Simulation summary

Si2N2O (Cmc21), vacancy of Si, charge -4, atom: Si with 3 N at 1.59 to 1.77 Å and 1 O at 1.66 Å, 2.9 Å from the defect | r2SCAN meta-GGA | Bader charge of Si (ground state): 3.12 e | change in the Bader charge of Si (from the perfect crystal): -0.01 e
clean (110) surface of molybdenum, reaction MoOF4 → MoF4* + O* at a full inhibitor layer of butanethiol (bound by BuSH → C4H9S* + ½ H2; 5.9 per nm²), less one molecule per cell,, lateral cell area 1.54 nm², under 10 Pa of gas | transition-state theory on rev-vdW-DF2//r2SCAN+rVV10 (remark: not checked against measurements; from a constrained structure, not a true saddle; the adsorbed precursor is ionized, so this holds only at about one per cell; the inhibitors move aside, over an unknown barrier; the rate leaves out the wait in a deeper state, so may be far too fast; the top may be a constrained point on the way into the layer; with estimated vibrations) | Arrhenius activation energy of the reaction from the adsorbed state (400 °C): 0.35 eV | log10 of the rate constant of the reaction from the adsorbed state in s⁻¹ (400 °C): 9.6
CH3N(CH)CH on the (111) surface of nickel | RPBE//rev-vdW-DF2 (remark: the same calculation in rev-vdW-DF2 missed its lab check) | formation energy (against CH4(g), NH3(g) and H2(g)): 4.99 eV
the gas-phase dissociation BiI2 → BiI + I | ωB97M-V//ωB97X-D3(BJ) (remark: not checked against measurements) | bond dissociation energy at 0 K: 1.62 eV
amorphous oxide with a metal composition of In:Ga:Zn = 3:1:2, O atom (neighbours Ga at 1.88 Å (which has 4 O), In at 2.20 Å (5 O), In at 2.25 Å (6 O), In at 2.33 Å (5 O); 2.71 Å from the defect) at an O vacancy holding one H (charge +1; as H on metal; the missing O was bonded to 3 In; nearest metals In at 2.0 Å, In at 2.0 Å, In at 2.2 Å, Ga at 3.5 Å and Zn at 3.7 Å) | LAK ΔSCF on r2SCAN geometries (remark: not checked against measurements; a learned potential made the glass; without the cell's charged background, about 0.2 eV higher per unit of positive charge) | core-level O 1s binding-energy shift (relative to its element's mean in the defect-free film): 0.75 eV
the reaction CH3C(CH2)NH2* → CH2C(CH2)NH2* + H* on Cu(111) | harmonic transition-state theory on RPBE//rev-vdW-DF2 | log10 of the forward rate constant in s⁻¹ (200 °C): -2.0 | log10 of the forward rate constant in s⁻¹ (300 °C): 0.4 | log10 of the forward rate constant in s⁻¹ (400 °C): 2.2 | log10 of the backward rate constant in s⁻¹ (300 °C, per site at unit coverages): 7.6 | log10 of the reaction probability per collision from the gas (300 °C): -17.0
splitting of surface-bound SiN into adsorbed nitrogen and silicon atoms on Rh(211) | r2SCAN+rVV10//rev-vdW-DF2 (remark: the same calculation in rev-vdW-DF2 missed its lab check; the slab's lower magnetic state isn't used) | activation barrier from the adsorbed reactant: 0.89 eV
Ta (Im-3m, No. 229), free-standing [100] NW (diameter 1.32 nm), 25 atoms per unit cell, T = 300 K, transport along the wire axis | PBEsol + non-self-consistent spin-orbit coupling on rescaled r2SCAN geometries (remark: not checked against measurements; functionals differ widely on its moments) | ballistic conductance: 24.2 G₀ | ballistic conductance per cross-sectional area: 1.39 ×10¹⁵ S/m² | ratio to the bulk's ballistic conductance per area: 0.747 | ratio to the bulk's conductivity (at the same constant relaxation time): 0.483
methylated amorphous SiO2 (a model of SiOCH), with 2.8 Si-CH3 and 1.4 OH per nm², reaction O-H* + AlH3(NMe3) → O-AlH2(NMe3)* + H2 (AlH3(NMe3) = trihydrido(trimethylamine)aluminium), 1.45 nm² cell, gas at 10 Pa | transition-state theory on optB88-vdW//r2SCAN+rVV10 (remark: not checked against measurements; one patch of a glass that a learned potential made; the slab may have a lower form) | log10 of the rate constant of desorption of the gaseous product in s⁻¹ (250 °C): 13.0
Heusler LiAg2In (Fm-3m) | LAK (remark: not checked against measurements) | ballistic conductance per area (across the (001) plane): 0.802 ×10¹⁵ S/m² | ballistic conductance per area (across the (110) plane): 0.775 ×10¹⁵ S/m² | ballistic conductance per area (across the (111) plane): 0.802 ×10¹⁵ S/m² | ballistic conductance per area (mean over all planes): 0.791 ×10¹⁵ S/m²
H/Ru(0001) (1 ML, fcc hollow), surface Ru atom (bonded to 2 H and 9 Ru; level with the adsorbate-free surface's top heavy atom; one of 2 alike) beside reacted CF2 (turned into CHF2 (with H from the slab, on Ru)), surface concentration Γ = 0.99 nm⁻² | PBEsol ΔSCF on r2SCAN+rVV10 geometries (remark: its lab check passed, but had no case like this; other products may be lower) | core-level Ru 3d5/2 binding energy (from the Fermi level, calibrated to one measured line): 279.72 eV | core-level Ru 3d5/2 binding-energy shift (relative to the substrate's own line): -0.28 eV
cubic SrTiO3, Zn at an interstitial site | DD-RSH-CAM + a hydrogenic model with r2SCAN's band mass (remark: a lower state may be missing; this method missed its lab check) | transition level above valence band (+2/+1): 4.27 eV | transition level below conduction band (+2/+1): 0.00 eV | transition level above valence band (+1/0): 4.27 eV | transition level below conduction band (+1/0): 0.00 eV
Cu2 Sb1 (P4/nmm, No. 129), monocrystalline with (111) top facet, current flow in the plane of that facet and normal to [1-10], zero surface specularity | r2SCAN + a Boltzmann size-effect model (remark: not checked against measurements; its bulk resistivity comes from a calculation that missed its lab check) | thin-film resistivity at 295 K (5 nm thick): 22.5 μΩ cm | thin-film resistivity at 295 K (10 nm thick): 17.1 μΩ cm | thin-film resistivity at 295 K (20 nm thick): 14.0 μΩ cm
Si0.5Ge0.5(100)(2×1) with one Cl per dimer atom, etch step (*Si)2(*SiCl)GeCl + Cl(g) → Ge-Cl-Si, with the radical bridging the two atoms whose bond has parted (Cl• breaking the Ge-Si dimer bond, from the Ge side), site with one Ge atom initially bonded to one Cl (2.16 Å) and three Si (2.40, 2.41, 2.46 Å), 1.22 nm² surface cell | r2SCAN+rVV10 (remark: its electronic state is in doubt; one random arrangement of the alloy; other bonds change too; without the halogen atom's spin-orbit coupling) | zero-point correction to the reaction energy (from the separated reactants to the product): 0.04 eV
the reaction Al(N(CH3)2)3I* → Al(N(CH3)2)2I* + N(CH3)2* on Al-terminated Al3Ta(110) | harmonic transition-state theory on r2SCAN+rVV10//rev-vdW-DF2 (remark: the same calculation in rev-vdW-DF2 missed its lab check on barriers; the barrier may be too low, as DFT didn't follow the whole path) | log10 of the forward rate constant in s⁻¹ (200 °C): 10.2 | log10 of the forward rate constant in s⁻¹ (300 °C): 10.7 | log10 of the forward rate constant in s⁻¹ (400 °C): 11.0 | log10 of the backward rate constant in s⁻¹ (300 °C, per site at unit coverages): -0.4
Y on the Hf sublattice paired with a missing O atom at the 180° ferroelectric domain wall on (100) in polar orthorhombic (Pca2₁) HfO2, tetragonal order retained and polar layers in registry across the DW, defect charge +1, sites (0.5, 0, 0.5) and (0.25, -0.25, 0.25) of the nonpolar reference cell, O site coordination 3, 1 pair/51 Å² of DW, DW propagation by intra-tetrahedral O displacement | PBEsol on r2SCAN+rVV10 geometries (remark: not checked against measurements; the wall slides freely from some places; the fixed cell favours places midway through a step; depends on the cell's width; uncorrected for its images' field, which can attract the wall) | highest overall climb for the wall to pass the defect (easier direction): 0.801 eV | highest overall climb for the wall to pass the defect (harder direction): 1.027 eV
hafnon (HfSiO4), H at an interstitial site, total magnetization (μB): 1 for q = 0, 0 for q = -1 | HSE06 hybrid DFT (remark: one charge is never the lowest (negative U); such values missed their lab check) | relaxation energy (charge 0, from the geometry of charge -1): 1.98 eV | relaxation energy (charge -1, from the geometry of charge 0): 2.53 eV
vapor-phase conversion of TaF5 and Zn(C2H5)2 into Ta(C2H5)F4 and Zn(C2H5)F by exchange of ligands | collision-limit rate theory on r2SCAN-D4//ωB97X-D3(BJ) (remark: not checked against measurements; no saddle was found, and the real rate may be far lower) | log10 of an upper bound on the rate constant in cm³ molecule⁻¹ s⁻¹ (100 °C, high-pressure limit): -15.6 | log10 of an upper bound on the rate constant in cm³ molecule⁻¹ s⁻¹ (200 °C, high-pressure limit): -14.2 | log10 of an upper bound on the rate constant in cm³ molecule⁻¹ s⁻¹ (300 °C, high-pressure limit): -13.2 | log10 of an upper bound on the rate constant in cm³ molecule⁻¹ s⁻¹ (400 °C, high-pressure limit): -12.5
zinc-blende BP, Na at an interstitial site, net charge +1 e | HSE06 hybrid DFT | on-site force constant of Na (in any direction): 20.9 eV/Å²
gaseous WCl5(SMe2)⁻, triplet, anion of: pentachloro(dimethyl sulfide)tungsten | ωB97M-V//ωB97X-D3(BJ) (remark: the singlet is spin-contaminated, so the true gap is probably about twice this) | electronic energy of the singlet relative to the triplet: 0.32 eV
single Cu adatom on W(110) with 0.25 ML Mn substituted into the top layer | RPBE (remark: the same calculation in r2SCAN+rVV10 missed its lab check on metal adatoms; the added element's arrangement is assumed) | adsorption energy from the free atom (negative if bound): -3.092 eV
O vacancy close to the interface between Al2O3 and 4H-SiC(0001), depth 2.9 Å in a-Al2O3 from interface 1 with the Si face (0001) of 4H-SiC, site with 3 Al neighbours | HSE06 hybrid DFT (remark: one site in one model; shallow levels aren't counted; includes a wider rearrangement of the stack; a lower structure may be missing) | stable charge with the Fermi level at the VBM of 4H-SiC: 2 e | stable charge with the Fermi level at the CBM of 4H-SiC: 0.00 e
the gas-phase dissociative ionization e⁻ + IrH3 → IrH2⁺ + H + 2 e⁻ | B2GP-PLYP-D3(BJ)//ωB97X-D3(BJ) (remark: not checked against measurements) | thermochemical threshold energy at 0 K: 11.93 eV
isolated slab with 8 metal-atom layers built from bulk ferroelectric Pca21 HfO2 in the (110) orientation, polar axis [001], H2O-covered surfaces (3 H2O/36 Å² each) | PBEsol on r2SCAN+rVV10 geometries (remark: not checked against measurements; sensitive to the arrangement of H) | magnitude of the difference between its faces' vacuum levels: 0.01 eV